crystal & symmetry & system & method & result \\
\hline
B$_6$P$_2$AsSb$_3$ & P3m1, trigonal & neutral Sb-site vacancy (site 1 of 3), 48 atoms per supercell & r2SCAN & net spin magnetic moment per cell 1 μ_B; largest local magnetic moment (spin contribution) 0.388 μ_B \\
Ni2Au2In & C2/c & Pb substituting for In, 1 in 6 & HSE06 & substitution energy 0.81 eV \\